Computed values

Calculations on Sc2LiO3 (Immm, orthorhombic) with r²SCAN yield a calculated E_g of 0.00 eV.